Computed values

| Crystal | Space group | System | Method | Remark | Most positive stable charge state [e] |
|---|---|---|---|---|---|
| zinc-blende ZnS | F-43m | yttrium-for-zinc substitution (Y_Zn) | DD-RSH-CAM | this method missed its lab check | 1 |